First-principles data

At the r2SCAN+rVV10 with HSE06 band edges level, Tl(0001) on BN(0001) (layered boron nitride structure) shows an n-type Schottky barrier of 2.24 eV. According to r2SCAN+rVV10 with HSE06 band edges, the P21/m Nb2Se3(10-1)/Pnna GeAsSe(001) interface (remark: this method failed a lab check: a barrier's change between two metals on one substrate) has an n-type Schottky barrier of 0.99 eV and a p-type Schottky barrier of 1.29 eV.